V2FePt3(010) surface (Cmmm), 11.3-Å-thick slab | PET-OMat-S (machine-learned potential) (remark: not the ground state) | surface formation energy: 2.37 J/m2
In5Te2Se2S (R3m), Cl at the S position, site fraction 1/4 | DFT (LDA) | DOS within ~0.4 eV of EF: 0.365 states/eV per atom
Lu2O3(0001) surface (R-3c), 4.9-Å-thick slab | DFT-PBEsol | calculated VBM–CBM gap: 1.94 eV [lab value: bulk Lu2O3 (cubic, Ia-3): band gap 5.8 eV]
Sc3In2AlN6 (P-3m1), P at the N position (site 3 of 3), site fraction 1/18 | PBE0-1/3 | calculated width of the largest electronic gap close to EF: 3.380 eV | calculated ε(lowest unoccupied) − ε(highest occupied): 3.380 eV
Zr3AlN (Cmcm), (110) surface, 12.8 Å film | DFT-r2SCAN | DOS within ~0.2 eV of EF: 0.736 states/eV per atom
MgLa2SiO6 (I4/m) | DFT-r2SCAN | calculated VBM–CBM gap: 4.01 eV
In2Al4P5Sb (Cm), neutral missing Al atom (site 2 of 4), 36-atom cell, chemical potentials of the pure elements | DFT-PBEsol | formation energy: 4.01 eV
ZrPtPdIn (F-43m), (110) surface, 6.9 Å film | HSE12+SOC | calculated VBM–CBM gap: 0.00 eV
Nb4O5(001) surface (P42/nmc), 9.6-Å-thick slab | r2SCAN+SOC | work function Φ: 4.19 eV
TaNb2WC4(11-20) surface (R3m), 4.7-Å-thick slab | r2SCAN+SOC | work function Φ: 4.22 eV
TiTaC2 (P4mm), Nb at the Ta position (site 1 of 3), site fraction 1/12 | DFT-r2SCAN | substitutional energy: 0.17 eV
Ca3PdIn3Ge2 (P31m), Si at the Ge position, site fraction 1/6 | DFT-r2SCAN (remark: doubtful: the k-mesh, or the interpolation on it, may be too coarse) | DOS within ~0.4 eV of EF: 0.308 states/eV per atom
TaIrSi (Pnma), vanadium at the Ta position, site fraction 1/8 | DFT-r2SCAN | unit cell dimension a: 6.378 Å | b-axis lattice constant: 3.775 Å | unit-cell edge length c: 7.255 Å | ⟨d⟩ from the doped site to its 15 NNs: 2.926 Å | volume change per atom: -0.782 %
HfMoCN (P31m), W at the Mo position (3-fold site), site fraction 1/9 | vdW-DF-cx (remark: doubtful: it includes the strain energy of another functional's geometry) | substitutional energy: 0.14 eV
MgCu2SiSe3Te(010) surface (Cm), 4.1-Å-thick slab | HISS | conduction band minimum below the vacuum level: 3.35 eV
FrPbBi(010) surface (Imm2), 14.3-Å-thick slab | DFT-HSE06 | valence band maximum below the vacuum level: 3.62 eV
Hf4ZnGa (P4/mcc) | DFT-PBEsol | lowest zone-centre optic mode frequency (negative when imaginary): 76.85 cm-1
AuSnBi2(100) surface (Pmmn), 7.8-Å-thick slab | PET-OMat-S (machine-learned potential) | surface formation energy: 0.35 J/m2
Rb2Zn2OS2 (C2/m), neutral S vacancy, 28-atom cell | HISS | calculated width of the largest electronic gap close to EF: 2.168 eV | calculated ε(lowest unoccupied) − ε(highest occupied): 2.168 eV
YS2 (P-1) | SevenNet-0+D3(BJ) (machine-learned potential) | V/N: 22.6 Å³/atom
In2GaP2Sb (Imm2), (010) surface, 6.3 Å film | r2SCAN+D3(BJ) | conduction band minimum below the vacuum level: 4.24 eV
La4SbSe2S (Fmmm) | N12 (remark: doubtful: it includes the strain energy of another functional's geometry) | mixing energy relative to La4SbSe3 and La4SbS3 in the Pmmm structure: 8.432 meV per atom
InAlTe3(001) surface (P21/c), 11.1-Å-thick slab | DFT-r2SCAN | conduction band minimum below the vacuum level: 4.22 eV
Zr4WZn3(110) surface (P4/mmm), 4.7-Å-thick slab | DFT-r2SCAN | surface formation energy: 1.86 J/m2